Formula; Symmetry; Case; Method; Remark; Electronic density of states near the Fermi level (within about 0.2 eV) [states/eV per atom]; Spin polarization near E_F [%]; Highest spin moment of any atom [μB]
KLaNbRuO6; F-43m; -3% [111] uniaxial strain; PBEsol; doubtful; 0.386; -28.40; 0.485